Computed values

DFT (PBEsol) gives rhombohedral BeHgTe₄Zn₂ (R3m, rhombohedral) an E_form of -0.28 eV atom⁻¹.

HSE12s predicts that monoclinic manganese pyrovanadate (C2/c, monoclinic) (remark: doubtful) has a CBM effective mass of 2.61 m₀.